Calculated properties

CuAl2Si2O7F2 [Pnma, orthorhombic] by r²SCAN -> net magnetic moment μ 0.00 Bohr magnetons per atom
Cs2PuBr6 [Fm-3m, cubic] by r²SCAN+U -> net magnetic moment μ 0.00 Bohr magnetons per atom
Li2CuCdCl6 [C2/c, monoclinic] by r²SCAN+U -> net magnetic moment μ 0.10 Bohr magnetons per atom
BaNiRhGe2 [I-4m2, tetragonal] by r²SCAN -> net magnetic moment μ 0.03 Bohr magnetons per atom
K2PuO4 [I4/mmm] by r²SCAN+U -> net magnetic moment μ 0.00 Bohr magnetons per atom
Ba3ZnGa3 [C2/m, monoclinic] by r²SCAN -> net magnetic moment μ 0.00 Bohr magnetons per atom
Mn2I3Cl [C2/m, monoclinic] by r²SCAN+U+rVV10 -> net magnetic moment μ 0.00 Bohr magnetons per atom
CaCoGa [P4/nmm, tetragonal] by r²SCAN -> net magnetic moment μ 0.00 Bohr magnetons per atom
YTi2Co9 [R-3m, rhombohedral] by r²SCAN -> net magnetic moment μ 0.94 Bohr magnetons per atom
LuWO4 [P2/c, monoclinic] by r²SCAN+U -> net magnetic moment μ 0.00 Bohr magnetons per atom
Na3NiCo3O8 [R-3m, rhombohedral] by r²SCAN+U -> net magnetic moment μ 0.00 Bohr magnetons per atom
V6Ga2Al [P-1, triclinic] by r²SCAN -> net magnetic moment μ 0.00 Bohr magnetons per atom
ScVO3 [R-3, rhombohedral] by r²SCAN+U -> net magnetic moment μ 0.40 Bohr magnetons per atom
Tl2AlCr2Se6 [C2/m, monoclinic] by r²SCAN -> net magnetic moment μ 0.50 Bohr magnetons per atom
KTiVF6 [C2/c, monoclinic] by r²SCAN+U -> net magnetic moment μ 0.00 Bohr magnetons per atom
Bi6OsO12 [R-3, rhombohedral] by r²SCAN -> net magnetic moment μ 0.00 Bohr magnetons per atom
RbUPuO6 [C2/m, monoclinic] by r²SCAN+U -> net magnetic moment μ 0.33 Bohr magnetons per atom
Ba2AmSbO6 [R-3, rhombohedral] by r²SCAN -> net magnetic moment μ 0.60 Bohr magnetons per atom
Rb4BiNp3S8 [R-3m, rhombohedral] by r²SCAN+rVV10 -> net magnetic moment μ 0.75 Bohr magnetons per atom
Ti3Pd2Zn [P4mm, tetragonal] by r²SCAN -> net magnetic moment μ 0.17 Bohr magnetons per atom
La2Ag2Al3 [Cmcm, orthorhombic] by r²SCAN -> net magnetic moment μ 0.06 Bohr magnetons per atom
Cr2XeF10 [P-1, triclinic] by r²SCAN+U+rVV10 -> net magnetic moment μ 0.15 Bohr magnetons per atom
Cs2VI2Cl4 [Immm, orthorhombic] by r²SCAN+U+rVV10 -> net magnetic moment μ 0.11 Bohr magnetons per atom
CrMo2Te2Se4 [Pc, monoclinic] by r²SCAN+rVV10 -> net magnetic moment μ 0.00 Bohr magnetons per atom
CrV2Se6 [C2/m, monoclinic] by r²SCAN+rVV10 -> net magnetic moment μ 0.00 Bohr magnetons per atom
TiCoZn [Cmcm, orthorhombic] by r²SCAN -> net magnetic moment μ 0.00 Bohr magnetons per atom
Cr3FeIr12 [P4/mmm, tetragonal] by r²SCAN -> net magnetic moment μ 0.03 Bohr magnetons per atom
Zr3PtAl3Si2 [P-62m, hexagonal] by r²SCAN -> net magnetic moment μ 0.12 Bohr magnetons per atom
Ag2RuF6 [C2/m] by r²SCAN -> net magnetic moment μ 0.00 Bohr magnetons per atom
ScCo2ZnGe2 [P-3m1] by r²SCAN -> net magnetic moment μ 0.00 Bohr magnetons per atom
Ca2Mn(BO3)2 [C2/m, monoclinic] by r²SCAN+U -> net magnetic moment μ 0.00 Bohr magnetons per atom
FeCuSb6 [C2/m, monoclinic] by r²SCAN -> net magnetic moment μ 0.07 Bohr magnetons per atom